{"formula": "Si(100)-(2×1), with one Br on each dimer atom", "case": "one impact of a neutral 25 eV F atom, incident along the normal, on a line that passes 0.93 Å from Br 2.1 Å above the top and 0.70 Å from Si at the top, slab at 0 K", "xc": "r2SCAN+rVV10 on r2SCAN geometries", "remark": "not checked against measurements; a longer run might end differently; one trajectory, not a mean", "permanent energy change from the F impact (relaxed slab with the F and any ejected species at rest, vs. untouched slab and free projectile) [eV]": -3.33}